When CaMgNCl [I-4m2] is calculated with r2SCAN meta-GGA, the theoretical density is 2.759 g/cm³, the average nearest-neighbor distance is 2.268 Å, the cell parameter a is 5.112 Å, the unit cell dimension c is 10.49 Å and the mean bond length between the Cl site and its 4 nearest neighbours is 2.600 Å. We ran DFT (PBE) on Ni5Zn4Sn [P4/mmm] and found that its formation energy per atom is -0.2 eV per atom. When ordered Mg0.5Zn0.5O [P3m1] (-3% isotropic strain within the (0001) plane) is calculated with DFT-LDA, the electron effective mass is 0.28 m0. When K6TaNbSe16 [C2] (under biaxial strain of +2% in the (001) plane, other dimensions fixed) is calculated with DFT (PBE), the average nearest-neighbor distance is 2.664 Å, the minimum first-shell distance around Nb is 2.666 Å and the longest Nb–X distance (X = first-shell neighbor) is 2.687 Å.